Calculated properties

DFT-PBEsol predicts that La4YSi2O12 [Cm] has an electronic density of states near the Fermi level (within about 0.4 eV) of 0.586 states/eV per atom, a modulus of rigidity (Hill average) of 58.40 GPa, a polycrystalline Young's modulus (Hill) of 155.1 GPa, a Γ-point frequency of the computational cell's topmost phonon branch of 684.8 cm⁻¹, a Poisson's ratio (Hill) of 0.328 and a polycrystalline longitudinal elastic wave velocity v_l of 6.315 km s⁻¹.
DFT (LDA) predicts that AlGa4N4Sb [Imm2, no. 44] (remark: doubtful: it includes the strain energy of another functional's geometry) has a formation energy from the elements of -0.5 eV/atom.
DFT-PBEsol predicts that ZrPd2Au intermetallic [I4/mmm, no. 139] has an elastic Debye temperature θ_D of 322.5 K.
DFT-HSE06 predicts that NaCaLaBr6 [P3] (remark: without LO-TO splitting) has an ω_max(Γ) of 146 cm⁻¹.
DFT-r2SCAN predicts that HfPdZn2 intermetallic [F-43m, no. 216] has an electronic density of states near the Fermi level (within about 0.2 eV) of 0.378 states/eV per atom, an average electron speed at the Fermi level of 5.149 10⁵ m/s, a polarization-averaged intraband plasma energy of 4.247 eV and a direction-averaged ρλ of 15.75 10⁻¹⁶ Ω m².
DFT-HSE06 gives SrCaPt2Ga intermetallic [Imm2, no. 44] a lowest zone-center optical phonon frequency (negative if imaginary) of 85.25 cm⁻¹.
DFT-PBEsol gives TiNbCAs [P63mc] a K_0 of 205 GPa.
DFT-r2SCAN gives KIn3F4 (potassium indium fluoride) [Pm, no. 6] a volume of 20 Å3/atom.
SOGGA predicts that Al3Ga2P2Sb3 [R3m, no. 160] has a formation energy from the elements of -0.1 eV/atom.
HSEsol gives Sc2GeTe [P63/mmc] a computed electronic band gap of 0.0 eV.
MACE-MPA-0 (machine-learned potential) gives ScZn2SbO6 [R3] (+2.4% uniaxial strain along [0001]) an E_strain of 3.692 meV atom⁻¹ and a tension-positive uniaxial stress of 4.269 GPa.
DFT-r2SCAN predicts that Sr5MgO6 [C2/m] (+3% biaxial strain in the (100) plane) has a volume of 17 Å3/atom.
HSE06+D3(BJ) gives Cl4NaOV [C2, no. 5] (remark: doubtful) a hole eff. mass (directional harmonic avg.) of 2.741 m_e.
HISS+SOC gives S2Te [P4_12_12, no. 92] a computed minimum direct band gap of 2.056 eV.
DFT-PBEsol predicts that InNiSb (indium nickel antimonide) [F-43m, no. 216] has an elastic Debye temperature θ_D of 262.6 K.
DFT-r2SCAN predicts that AsIr2SbSe2 [P2_1, no. 4] (-0.75% axial strain in the [001] direction) (remark: without LO-TO splitting) has an ω_max(Γ) of 263 cm⁻¹.